Computed values

We ran DFT (PBEsol) on the MnPd₂Li (110) surface (space group Fm3̄m, cubic) (4.3 Å thick layer) and found that its spin polarisation in the vicinity of the Fermi level is -5.98 % and its highest spin magnetic moment among all atomic sites is 3.908 μB.